{"formula": "monoclinic ZnCdMg₂O₄", "sg": "Pm, monoclinic", "case": "(001)-plane biaxial strain: +1.6%", "xc": "GW (G0W0 from PBE)", "computed band-gap energy [eV]": 2.41}
{"formula": "cubic K₃SbO₃", "sg": "I4̄3m, cubic", "xc": "HSE06@PBE", "computed band-gap energy [eV]": 4.10}
{"formula": "RbAu", "sg": "Pm-3m", "case": "-1.5% biaxial strain in the (001) plane", "xc": "PBEsol", "computed band-gap energy [eV]": 0.00}
{"formula": "orthorhombic Nb₂O₅", "sg": "Pbam, orthorhombic", "case": "biaxially strained by +1.5% in the (010) plane, cell otherwise fixed", "xc": "HSE06@PBE", "computed band-gap energy [eV]": 4.24, "expt.": "unstrained Nb2O5 (amorphous): band gap = 3.4 eV"}
{"formula": "hexagonal AcI₃", "sg": "P6₃/m, hexagonal", "xc": "WC", "computed band-gap energy [eV]": 2.80}
{"formula": "orthorhombic PbGe₂Se₃", "sg": "Immm, orthorhombic", "xc": "optB88-vdW", "computed band-gap energy [eV]": 0.00}
{"formula": "hexagonal SnNaN", "sg": "P6₃mc, hexagonal", "case": "uniaxial strain ∥ [0001]: -3%", "xc": "HSE06@PBE", "computed band-gap energy [eV]": 1.84}
{"formula": "CdZnS2", "sg": "P63mc", "xc": "PBE0@PBE", "computed band-gap energy [eV]": 3.17}